{"formula": "Mg3Y4Co2", "sg": "#10", "xc": "PBEsol", "energy of formation [eV per atom]": -0.2}